According to GGA-PBEsol, Al4P3N [Pm-3m] (remark: doubtful: the cell and its end members may not have kept one structure) has a mixing enthalpy with respect to Fm3̄m AlN and Fm3̄m AlP of 383.3 meV/atom. At the PET-OMat-S (machine-learned potential) level, Al₂PN [P4/mmm, No. 123] (remark: doubtful: the cell and its end members may not have kept one structure) shows a mixing enthalpy with respect to Fm3̄m AlN and Fm3̄m AlP of 585.7 meV/atom.